formula & space group & case & theory & result \\
\hline
CoAl6Si2 & P-62m & - & r2SCAN & calculated bandgap energy 0.00 eV \\
silver diphosphide & P2_1/c & (1 0 0) face & r2SCAN & ionisation energy 4.06 eV \\
SrCr2VO6 & Cmc2_1 & - & r2SCAN+U & maximum atomic magnetic moment μ_max 2.39 μ_B; net magnetization 0.00 T; magnetic energy difference ΔE = E_other − EFM (lowest-energy other order) -24 meV per magnetic atom \\
HfAlB4 & P6/mmm & - & r2SCAN & B0 219 GPa \\
Pt5BeSi2 & P4/nmm & - & r2SCAN & shear elastic modulus 78 GPa; Young's modulus 209 GPa \\
NiPdO3 & R3c & - & r2SCAN+U & magnetic moment per atom 0.00 μB/atom \\
La7Mg2N8 & P-3m1 & - & r2SCAN & volumetric mass density 6.36 g cm⁻³; energy relative to competing phases 19 meV per atom; E_coh 5.45 eV/atom; Fermi-level density of states 0.16 per eV per atom \\
HfIr6InB & P4/nmm & - & r2SCAN & enthalpy of formation -0.56 eV/atom \\
HfV3O8 & Pc & - & r2SCAN+U & volumetric mass density 6.01 g cm⁻³; energy relative to competing phases 52 meV per atom \\
RbPrSe4 & I4/mcm & - & r2SCAN+rVV10 & volume 29.3 Å³/atom \\
InCl2F & Immm & - & r2SCAN+rVV10 & shear elastic modulus 20 GPa; Young's modulus 49 GPa \\
cristobalite-type boron phosphate & - & - & DD-RSH-CAM & calculated bandgap energy 12.42 eV \\